With r2SCAN+U, we obtain for rhombohedral Ca2ErUO6 (R3, rhombohedral) a net moment without 4f moments of 1 μB per formula unit and a magnetisation without 4f moments of 0.080 T.
Calculations on hexagonal Sm3FeAlS7 (P6_3, hexagonal) with r2SCAN yield a net moment without 4f moments of 0.00 μB per formula unit.
With r2SCAN, we obtain for monoclinic Na3Er2PuS6 (C2/m, monoclinic) a net moment without 4f moments of 0.00 μB per formula unit.
With r2SCAN+U, we obtain for monoclinic PrMoO4 (C2/c, monoclinic) a net moment without 4f moments of 0.00 μB per formula unit.
With r2SCAN, we obtain for Sm2FeN3 (Immm) a net moment without 4f moments of 0.00 μB per formula unit.
With r2SCAN, we obtain for tetragonal PrCr4Al8 (I4/mmm, tetragonal) a net moment without 4f moments of 0.00 μB per formula unit.
Calculations on orthorhombic NdMnB4 (Pbam, orthorhombic) with r2SCAN yield a net moment without 4f moments of 0.00 μB per formula unit.
Calculations on orthorhombic Tb3OsO7 (Cmcm, orthorhombic) with r2SCAN yield a net moment without 4f moments of 0.00 μB per formula unit.